compound	space group	case	theory	remark	κL at 300 K with 1 × 10²¹ defects/cm³ [W/m-K]
3C-SiC	F-43m	Nb_{C}, charge +3, Nb relaxed off the site, like an interstitial beside a vacancy, no free-carrier scattering	HSE06 (partly with r²SCAN force constants) + T-matrix and Boltzmann transport	the same calculation in r2SCAN missed its lab check on dopants that give free carriers; the defect's scattering is probably a little low; may not be converged in the phonon mesh; rough, as it's largely extrapolated to long waves	54.5